Simulation summary

When a sheet of InGaS2 is calculated with HSE06 (remark: doubtful: it includes the strain energy of another functional's geometry), the mixing energy relative to isostructural GaS and InS sheets is 14.40 meV atom⁻¹.